Computed values

| crystal | system | method | remark | result |
|---|---|---|---|---|
| bare (110)-oriented molybdenum surface | Si atom (bonded to 3 O and C) of intact adsorbed SiPh(OMe)3, surface coverage 0.65 nm⁻² | RPBE ΔSCF on r2SCAN+rVV10 geometries | its lab check passed, but had no case like this | Si 2p3/2 BE (vs. EF, one-point calibration to experiment) 102.40 eV |
| clean p(2×2)-reconstructed Si₀.₅Ge₀.₅(100) surface with asymmetric dimers | Si atom (in F3Si; bonded to 3 F, and to Ge of the surface) of reacted SiF4 (split into F3Si (on Ge) and F (on Si)), surface coverage 0.82 nm⁻² | PBEsol ΔSCF on r2SCAN+rVV10 geometries | its lab check passed, but had no case like this; one random arrangement of the alloy; other products may be lower | Si 2p3/2 core-level binding energy (CLBE, from the surface's pre-adsorption vacuum level, aligned to one measured peak) 107.57 eV; Si 2p3/2 chemical shift referenced to the substrate's own Si 2p3/2 line 3.28 eV |
| bare β-Si3N4(10-10) | surface Si atom (bonded to 3 N, and to N of the adsorbate; 0.2 Å above the adsorbate-free surface's top heavy atom) beside intact adsorbed NH3, coverage 0.76 per nm² | PBEsol ΔSCF on r2SCAN+rVV10 geometries | its lab check passed, but had no case like this | Si 2p3/2 core-level binding energy (CLBE, from the surface's pre-adsorption vacuum level, aligned to one measured peak) 108.17 eV; Si 2p3/2 chemical shift referenced to the substrate's own Si 2p3/2 line 0.90 eV |
| amorphous HfO2 with 6.7 F per nm² | Si atom (bonded to 3 H and N; one of 3 alike) of intact adsorbed trisilylamine, coverage 0.84 per nm² | r2SCAN ΔSCF on r2SCAN+rVV10 geometries | its lab check passed, but had no case like this; one small patch, and a learned potential made the glass; the surface is metastable, as it has a lower form | Si 2p3/2 core-level binding energy (CLBE, from the surface's pre-adsorption vacuum level, aligned to one measured peak) 107.43 eV |
| Si(100)-(2×1) with one OH and one H coadsorbed on each dimer in a non-alternating arrangement along the row | surface Si atom (bonded to H, O and 2 Si; 1.4 Å below the adsorbate-free surface's top heavy atom; one of 2 alike) beside reacted GeCl4 (split into Cl3Ge (on Si) and Cl (on Si)), surface coverage 0.85 nm⁻² | r2SCAN ΔSCF on r2SCAN+rVV10 geometries | its lab check passed, but had no case like this; the surface is metastable, as it has a lower form; includes a rearrangement of the slab; other products may be lower | Si 2p3/2 core-level binding energy (CLBE, from the surface's pre-adsorption vacuum level, aligned to one measured peak) 104.74 eV; Si 2p3/2 chemical shift referenced to the substrate's own Si 2p3/2 line 1.17 eV; Si 2p3/2 BE shift from the substrate line (initial-state part only) 0.50 eV; Si 2p3/2 XPS shift due to final-state effects, measured from the substrate's own peak 0.67 eV |
| non-passivated (11-20) surface of 4H-SiC | surface Si atom (bonded to 3 C, and to O of the adsorbate; 0.1 Å below the adsorbate-free surface's top heavy atom) beside intact adsorbed acetylacetone (enol), surface coverage 0.93 nm⁻² | PBEsol ΔSCF on r2SCAN+rVV10 geometries | at best metastable, as a reacted form is lower | Si 2p3/2 core-level binding energy (CLBE, from the surface's pre-adsorption vacuum level, aligned to one measured peak) 105.52 eV; Si 2p3/2 chemical shift referenced to the substrate's own Si 2p3/2 line -0.05 eV |
| hydroxylated wurtzite ZnO(0001), with 5.6 bridging OH per nm² | Si atom (bonded to 3 H and N) of intact adsorbed trisilylamine, coverage 0.92 per nm² | HSE06 ΔSCF on r2SCAN+rVV10 geometries | its lab check passed, but had no case like this; the slab has an unscreened polarization field; the slab's own field lowers the top's lines by roughly 0.2 eV against the substrate's; at best metastable, as a reacted form is lower; a bond of the surface opens | Si 2p3/2 core-level binding energy (CLBE, from the surface's pre-adsorption vacuum level, aligned to one measured peak) 104.27 eV |
| bare TiSi₂ (001) substrate (C54 phase) | Si atom (in Br2Si; bonded to 2 Br, and to 2 Si and 2 Ti of the surface) of reacted SiBr4 (split into Br2Si (on Si and Ti) and 2 × Br (on Ti)), surface coverage 0.64 nm⁻² | RPBE ΔSCF on r2SCAN+rVV10 geometries | its lab check passed, but had no case like this; the thin slab distorts; the surface is metastable, as it has a lower form; other products may be lower | Si 2p3/2 BE (vs. EF, one-point calibration to experiment) 100.13 eV; Si 2p3/2 chemical shift referenced to the substrate's own Si 2p3/2 line 1.05 eV |
| SiO₂ (amorphous, dried, strained and exposed Si, free OH: 1.4/nm²) | surface Si atom (bonded to 4 O, and to Co of the adsorbate; 1.5 Å below the adsorbate-free surface's top heavy atom) beside intact adsorbed CoCp(CO)2, surface coverage 0.69 nm⁻² | PBEsol ΔSCF on r2SCAN+rVV10 geometries | its lab check passed, but had no case like this; one small patch, and a learned potential made the glass; the surface is metastable, as it has a lower form; at best metastable, as a reacted form is lower | Si 2p3/2 core-level binding energy (CLBE, from the surface's pre-adsorption vacuum level, aligned to one measured peak) 108.71 eV; Si 2p3/2 chemical shift referenced to the substrate's own Si 2p3/2 line 0.14 eV |
| hydroxylated monoclinic ZrO₂(-111) surface (4.5 bridging OH/nm²) | Si atom (bonded to 2 Cl and Si, and to 2 O of the surface) of intact adsorbed Si2Cl6, surface coverage 0.75 nm⁻² | r2SCAN ΔSCF on r2SCAN+rVV10 geometries | its lab check passed, but had no case like this; partly dissociated, with a bond stretched by over 18%; a bond of the surface opens | Si 2p3/2 core-level binding energy (CLBE, from the surface's pre-adsorption vacuum level, aligned to one measured peak) 106.96 eV |